When an O atom (bonded to 1 In and 2 Ga at 1.84 to 2.15 Å) in amorphous In-Ga oxide (In:Ga = 1:5) (defect-free, quenched sample 3) is calculated with DFT (r2SCAN) (remark: such values missed their lab check; a learned potential made the glass), the ¹⁷O C_Q is 5.42 MHz and the electric field gradient asymmetry parameter is 0.16.

When NH₃-assisted H₂O₂ oxidation of the Si–H bond in Si(SiH₃)₂(OH)-H in water (Si cluster model) (3 further explicit waters, etchant at 1 mol/L, its parts already together, multistep oxidation) is calculated with ωB97M-V/C-PCM//B3LYP-D4 (remark: this method missed its lab check; the change with temperature is unreliable), the log10 k (Eyring, per bond, k in s⁻¹, 80 °C, 1 M preassociated etchant) is -4.1.

When an In atom (bonded to 5 O at 2.07 to 2.15 Å) (the higher in coupling of 2 such) in a-In-Zn-O (cation ratio In:Zn = 5:1) (defect-free, quenched sample 4) is calculated with DFT (r2SCAN) (remark: such values missed their lab check, which had only other elements; a learned potential made the glass), the ¹¹⁵In NQCC (C_Q) is 220 MHz and the electric field gradient asymmetry parameter is 0.34.

When H₂O on Cp-precovered Rh(211) (1.7 Cp/nm²) (1.78 nm² cell) is calculated with rev-vdW-DF2 (remark: this method missed its lab check on clean surfaces; the search may have missed a lower arrangement of the layer), the adsorption energy (negative values indicate binding) is -0.63 eV.

We ran hybrid DFT (HSE06) on Cu on Ge's site in diamond-cubic Ge [Fd-3m] (at the measured lattice, charge 0, spin 1/2, about Cs symmetry, nucleus: Ge with 4 Ge at 2.44 to 2.45 Å, 3.96 Å from the atom with the most spin, mean of 2 alike) (remark: probably depends on the cell's size; sensitive to the k-mesh; the isotropic part lacks core polarization) and found that its isotropic component of the germanium-73 hyperfine tensor is -3.40 MHz and its ⁷³Ge axial hyperfine parameter b (defined by A∥ = a + 2b) is -1.09 MHz.

When CH₃CH₂OH* dissociation into CH₃CH₂O* + H* on the Ir(111) surface at an acac coverage of 3.1 nm⁻² (1.61 nm² cell, acac: acetylacetonate) is calculated with RPBE//rev-vdW-DF2 (remark: the layer has a lower arrangement that the search missed; the layer rearranges into a lower form than its reference; the search may have missed a lower arrangement of the layer; any barrier to entering the layer is left out), the transition-state energy relative to the gas-phase reactant is 1.98 eV.

We ran DFT (r2SCAN) on Co_i in amorphous As₂Se₃ (charge +1, mean over cells) (remark: this method missed its lab check; a learned potential made the glass; the guest binds to a flaw of the glass in some cells; a lower path may be missing) and found that its E_m (10 Å, from lowest-energy site) is 1.21 eV.

When ZrO₂:La,W (12.5 and 6.25 cat%, respectively) in the monoclinic P21/c phase (stress-free, one quasi-random Zr26La4W2O64 cell) is calculated with r2SCAN+rVV10 (remark: not checked against measurements; the monoclinic phase is strongly distorted), the energy difference from the polar Pca2_1 phase, E − E(Pca2_1) is -27.5 meV per formula unit.

When an O atom (neighbours Ga at 1.85 Å (which has 4 O), Ga at 1.95 Å (5 O), In at 2.10 Å (5 O); 2.66 Å from the defect) at an O vacancy (charge 0; the missing O was bonded to 3 In and 1 Ga; nearest metals Ga at 1.6 Å, In at 1.8 Å, In at 2.6 Å, In at 2.7 Å and Ga at 3.2 Å) in amorphous In-Ga-Zn-O (In:Ga:Zn = 1:4:1) is calculated with LAK ΔSCF on r2SCAN geometries (remark: not checked against measurements; a learned potential made the glass), the O 1s BE shift vs. mean O BE of the defect-free film is 0.11 eV.

When ZrO₂ + 6.25 at.% In (cation basis), orthorhombic Pbca, antipolar, with 1.56% of O sites empty to balance the dopant charge (clamped to the polar phase's (001) plane at -2% biaxial strain, in its own lowest orientation, one quasi-random Zr30In2O63 cell) is calculated with HSE06 on r2SCAN+rVV10 geometries (remark: not checked against measurements), the energy relative to the polar orthorhombic Pca2_1 film is -32.7 meV per formula unit.

When the NH₃* + Br* → NH₂* + HBr* step on C54-structured TiSi₂(131) with Si/Ti termination, Miller indices referred to axes a < b < c is calculated with harmonic transition-state theory on rev-vdW-DF2 (remark: this method missed its lab check on barriers), the log10 k_fwd (s⁻¹ per site, unit coverages) at 200 °C is -10.0, the log10 k_fwd (s⁻¹ per site, unit coverages) at 300 °C is -6.2, the log10 k_fwd (s⁻¹ per site, unit coverages) at 400 °C is -3.6 and the log10 of the reverse reaction rate per site in s⁻¹ at unit coverages and 300 °C is 8.9.

When the H interstitial neighboring vanadium substituting for Si in 4H-carborundum (4H polytype, charge +2, on the Si site with 4 C at 1.88 to 1.89 Å, atom: Si with 4 C at 1.84 to 1.97 Å and 1 V at 2.52 Å, 2.5 Å from the defect) is calculated with HSE06 ΔSCF on r2SCAN geometries (remark: such values missed their lab check; the frozen core may make Si's shifts 10 to 20% too large), the Si 2p core-level shift relative to the same site in the perfect crystal is 1.19 eV and the Si 2p core-level binding energy shift relative to the average over Si sites in the perfect crystal is 1.21 eV.

When an O atom (bonded to 3 In and 1 Ga; 2.51 Å from the defect) at an O vacancy with one H 2.3 Å away (charge -1; as H on metal; the missing O was bonded to 1 In, 2 Ga and 1 Zn; the metals nearest to the vacant site are Ga at 1.6 Å, In at 1.7 Å, Ga at 2.5 Å, Zn at 2.6 Å and In at 3.7 Å) in amorphous In-Ga-Zn-O (In:Ga:Zn = 1:2:1) is calculated with LAK on r2SCAN geometries (remark: such values missed their lab check; a learned potential made the glass; metals trap two of the electrons, and in HSE06 such forms are almost never as stable as charge +1), the ¹⁷O C_Q is 3.05 MHz.

When the recoil ejection of HfBr from the surface of initially bare monoclinic HfO2(-111), then modified (added HBr: 0.8 per nm²) (kick along the outward normal to the group HfBr as a whole with ligands that it shared with its neighbours, which has 6 Hf-O and 2 Br-Hf bonds to the surface and whose Hf lies 2.03 Å below the highest atom, 1.31 nm² cell at 0 K, one trajectory after a recoil of 22.89 eV, the departing fragment being the kicked atoms with any ligands that hung on them, less any that have broken away) is calculated with r2SCAN molecular dynamics, the total on-site magnetic moment of the departing fragment's atoms at 116.8 fs is 0.00 Bohr magnetons, the total on-site magnetic moment of the departing fragment's atoms at 142.3 fs is 0.00 Bohr magnetons, the total on-site magnetic moment of the departing fragment's atoms at 169.3 fs is 0.00 Bohr magnetons, the total on-site magnetic moment of the departing fragment's atoms at 200.8 fs is 0.00 Bohr magnetons, the total on-site magnetic moment of the departing fragment's atoms at 233.8 fs is 0.00 Bohr magnetons and the total on-site magnetic moment of the departing fragment's atoms at 269.8 fs is 0.00 Bohr magnetons.

We ran harmonic transition-state theory on r2SCAN+rVV10//rev-vdW-DF2 on Si₂H₆(ads) → 2 SiH₃(ads) on Mo(321) with 5.4 preadsorbed Si atoms per nm² (1.11 nm² cell) (remark: the same calculation in rev-vdW-DF2 missed its lab check on clean surfaces' barriers; the barrier may be far too high, as the top wasn't joined to the reactant; no saddle, as the path falls straight to the products; further bonds break past the saddle) and found that its log10 of the reactive uptake coefficient per gas-surface collision at T = 300 °C is 0.0.

When a 6-layer stack of WS2 in AbA CaC BcB CaC AbA BcB stacking (sites lettered from the bottom, anions in capitals) is calculated with rev-vdW-DF2 (remark: not checked against measurements), the theoretical E_gap is 1.0 eV.

When C on Si's site near the interface of nitrided SiO2 on the polar faces of 4H-SiC (6.4 Å into the 4H-SiC from interface 2, the C face, (000-1), of 4H-SiC against nitrided SiO2, at a site bonded to 4 C) is calculated with DFT (r2SCAN) (remark: one site in one model; the same calculation in HSE06 missed its lab check), the effective electron correlation energy, U_eff, of the defect in charge state 0 is 3.93 eV.

We ran HSE06-D3(BJ)//r2SCAN+rVV10 with a ωB97M-V cluster correction on the etch step (*Si)SiCl3 + Cl(g) → *Si• + SiCl4(g) (Cl• breaking the last Si-Si back bond; once the site has reacted with 2 Cl2) on 2×1-reconstructed Si₀.₅Ge₀.₅(100) surface, one Cl per dimer atom (at a site where one Si atom starts bonded to Cl at 2.05, Cl at 2.06, Cl at 2.06, Si at 2.46 Å, 1.22 nm² cell) (remark: r2SCAN+rVV10 missed its lab check on barriers; includes the strain of a crowded layer; one random arrangement of the alloy; semilocal DFT tends to lower or remove radicals' barriers) and found that its energy barrier from the adsorbed state is 0.66 eV.

We ran r2SCAN+rVV10 on rescaled r2SCAN geometries on the O interstitial in vanadium disilicide (VSi₂) [P6₂22] (most stable site, O taken from O2 gas) (remark: not checked against measurements) and found that its solution energy E_sol excluding zero-point energy is 0.09 eV and its solution energy including r2SCAN zero-point energy is 0.15 eV.

When the addition reaction OsO₄ + GeH₄ → OsO₂(GeH₃O)(OH) in the gas phase is calculated with CCSD(T)//ωB97X-D3(BJ) (remark: not checked against measurements), the ΔH_rxn at 298 K is -127.9 kJ/mol.

When the reaction H* + H* → H2(g) (recombinative desorption) at two bonded surface atoms (Ga-H and P-H) on otherwise clean GaAs(110) (1.35 nm² cell) is calculated with transition-state theory on rev-vdW-DF2//r2SCAN+rVV10 (remark: r2SCAN+rVV10 missed its lab check on barriers; a higher saddle may lie on the way), the log₁₀ of the first-order rate constant for barrier crossing at 400 °C, in s⁻¹ is 1.7, the log₁₀ of the first-order rate constant for barrier crossing at 550 °C, in s⁻¹ is 3.8 and the log₁₀ of the first-order rate constant for barrier crossing at 700 °C, in s⁻¹ is 5.3.

When an I atom (bonded to Si, and to Si of the surface) of intact adsorbed SiI4 on bare Pnma-NiSi(010) (shortest cell edge along b) (coverage 0.89 per nm²) is calculated with RPBE ΔSCF on r2SCAN+rVV10 geometries (remark: its lab check passed, but had no case like this; the thin slab distorts; the surface is metastable, as it has a lower form; partly dissociated, with a bond stretched by over 18%; at best metastable, as a reacted form is lower), the I 3d5/2 core-level binding energy relative to E_F (calibrated against one experimental peak) is 619.84 eV.

We ran HSE06 on r2SCAN geometries on a Zn atom (bonded to 4 O; 3.82 Å from the defect) at an O vacancy with one H 2.6 Å away (charge -1; as H on metal; the missing O was bonded to 2 In and 1 Zn; the metals nearest to the vacant site are Zn at 1.7 Å, In at 1.7 Å, In at 1.9 Å, In at 3.2 Å and Zn at 3.7 Å) in a-In-Zn-O (cation ratio In:Zn = 1:2) (remark: such values missed their lab check; a learned potential made the glass; metals trap two of the electrons, and in HSE06 such forms are almost never as stable as charge +1) and found that its ⁶⁷Zn NQCC (C_Q) is -20.9 MHz.

We ran PBEsol on HSE06 geometries on Nb substituting for Zr neighboring N substituting for O in monoclinic zirconium oxide (charge +1, spin 1/2, on the O site with 3 Zr at a mean 2.09 Å, about C1 symmetry, nucleus: Nb with 6 O at 1.91 to 2.23 Å and 1 N at 2.02 Å, part of the defect, 2.02 Å from the atom with the most spin) (remark: not checked against measurements; this charge is never the stable one; the sign means little, as η is near 1) and found that its nuclear quadrupole coupling constant for niobium-93 is 56.1 MHz.

We ran DFT (r2SCAN) on 1.4×10²¹ cm⁻³ Ge-doped InAlP₂ (P-4m2 host, Al-site dopant fraction 12.5%) (ordered alloy, periodic array of neutral dopants, at the undoped r2SCAN lattice, no spin-orbit coupling) (remark: not checked against measurements) and found that its theoretical doping-induced band gap change between the host-like band edges is -0.009 eV.

When the encounter complex in the gas-phase protolytic reaction of Hf(NH₂)₃Cl with NH₃ yielding Hf(NH₂)₄ and HCl (singlet) is calculated with PW6B95-D3(BJ)//ωB97X-D3(BJ) (remark: not checked against measurements), the ΔH_298 with respect to the isolated reactants is -60.5 kJ/mol.

We ran harmonic transition-state theory on r2SCAN+rVV10//rev-vdW-DF2 on the reaction SiH2Br* → SiH2* + Br* on Si-terminated HfSi(210) (axes b < c < a) (remark: the same calculation in rev-vdW-DF2 missed its lab check on barriers) and found that its log10 k_f(200 °C) in s⁻¹ is 9.0, its log10 k_f(300 °C) in s⁻¹ is 9.6, its log10 k_f(400 °C) in s⁻¹ is 10.0 and its log10 of the reverse reaction rate per site in s⁻¹ at unit coverages and 300 °C is 6.3.

We ran PBEsol on HSE06 geometries on Ni substituting for Sn in rutile stannic oxide [P4₂/mnm] (charge -1, spin 3/2, about D2h symmetry, nucleus: O with 3 Sn at 2.06 to 2.07 Å, 4.65 Å from the atom with the most spin, mean of 2 alike) (remark: the ground state is unsure) and found that its ¹⁷O Fermi contact term is -3.79 MHz, its electron–nuclear dipolar coupling constant T for ¹⁷O (A∥ = A_iso + 2T) is -0.65 MHz, its ¹⁷O quadrupole coupling constant is 6.52 MHz and its Voronoi spin population of the atom is 0.013 electrons.

We ran r2SCAN + T-matrix and Boltzmann transport on Hf on Ga's site in zinc-blende GaSb [F-43m] (charge +1, no free-carrier scattering, 1e20 defects/cm³) (remark: this method missed its lab check on dopants that give free carriers; the defect's scattering is probably a little low) and found that its mean phonon scattering rate at 0.5 THz due solely to defect-induced IFC changes is 0.24 ns⁻¹, its mean phonon scattering rate at 1 THz due solely to defect-induced IFC changes is 6.8 ns⁻¹, its mean phonon scattering rate at 1.5 THz due solely to defect-induced IFC changes is 79 ns⁻¹, its mean phonon scattering rate at 2 THz due solely to defect-induced IFC changes is 48 ns⁻¹ and its mean phonon scattering rate at 3 THz due solely to defect-induced IFC changes is 4.9 ns⁻¹.

We ran DD-PBE0 on interstitial hydrogen in amorphous indium silicon oxide (In:Si = 14:1) (mean over samples) (remark: a learned potential made the glass; not checked against measurements) and found that its level depth E_C − ε(+1/-1) with each charge at its own most stable site (charge -1 limited to the hydride form) is -1.03 eV.

When a free-standing [110] nanowire (d = 0.46 nm) of platinum dialuminide (PtAl₂) [Fm3̄m] (4 atoms per repeat, as Al3Pt, 300 K, current along the wire) is calculated with PBEsol on rescaled r2SCAN geometries (remark: not checked against measurements), the ballistic conductance at E − E_F = -0.2 eV is 2.09 G₀, the ballistic conductance at E − E_F = -0.1 eV is 3.63 G₀, the ballistic conductance at E − E_F = +0.1 eV is 3.72 G₀ and the ballistic conductance at E − E_F = +0.2 eV is 2.59 G₀.

We ran PBEsol ΔSCF on r2SCAN+rVV10 geometries on a Cl atom (bonded to 3 Au of the surface) of the adsorbed product of the step MoCl5 → MoCl4* + Cl* on Au(111) (clean surface) (coverage 0.86 per nm²) (remark: not checked against measurements; the real surface's full reconstruction is left out; the product may have lower forms) and found that its Cl 2p3/2 binding energy shift relative to Cl bonded to H in gas-phase HCl (work function of the adsorbate-free surface added) is -4.57 eV.